Computed values

r2SCAN meta-GGA run on AlInSc, (11-20)-cut slab, ~14 Å thick finished: density of states N(E) averaged over approximately EF ± 0.2 eV = 0.452 states/eV per atom
DFT (PBEsol) run on hexagonal AlNbNi2(11-20) surface (space group P63/mmc, hexagonal), 10.0 Å thin film finished: density of states N(E) averaged over approximately EF ± 0.2 eV = 0.781 states/eV per atom